First-principles data

* Ba2CN2Cl2 (C2/m, No. 12), cell parameters taken from Eu2CN2Cl2: DFT-HSE06 computed lowest direct band-gap energy E_dir 5.311 eV
* MgZnNa4Si2Se8 (Amm2, No. 38), at 2 GPa: DFT-PBEsol computed lowest direct band-gap energy E_dir 1.196 eV
* K2Sb2SSe3 (P1), at 6 GPa: DFT-HSE06 computed lowest direct band-gap energy E_dir 1.452 eV, hole eff. mass (directional harmonic avg.) 0.511 m_e
* Ca4H6BrCl (C2/m), -1.5% uniaxial strain along [010]: SCAN computed lowest direct band-gap energy E_dir 2.384 eV
* MgCdZn2S4 (R3m): LAK computed lowest direct band-gap energy E_dir 2.581 eV
* Sc3BP4 (R3m, No. 160): DFT-PBEsol computed lowest direct band-gap energy E_dir 0.837 eV
* Cs2NiTeO6 (P-3m1, No. 164), cell parameters taken from Cs2PdTeO6: DFT-HSE06 computed lowest direct band-gap energy E_dir 2.942 eV
* MgHg3S4 (C2/m, No. 12): evGW0@r2SCAN computed lowest direct band-gap energy E_dir 1.922 eV